DFT results

Calculations on a 2D slab of BiInSTe2 with LDA (remark: doubtful) yield an EA of 5.12 eV.
With rev-vdW-DF2, we obtain for ordered Cd0.5Zn0.5O in P4/mmm, tetragonal (at p = 1 GPa) a volume per atom of 12.2 Å³ per atom.